DFT results

Measurements on Ta2Si (tetragonal, I4/mcm) find a density of 13.54 g/cm³ (theoretical density). r2SCAN meta-GGA predicts that Ta2Si (Pnma) has a crystallographic density Dx of 13.30 g/cc, a cohesive energy (E_coh) of 7.44 eV/atom and a N(EF) of 0.309 per eV per atom.
r2SCAN meta-GGA predicts that BaMgGe (P4/nmm) has a formation energy from the elements of -0.6 eV/atom.
r2SCAN meta-GGA predicts that the MnFeB₂(111) surface (Amm2) has a surface energy γ of 2.3 J/m^2.
r2SCAN meta-GGA predicts that Ba₃SnN (P6₃/mmc) has a K0 of 24 GPa.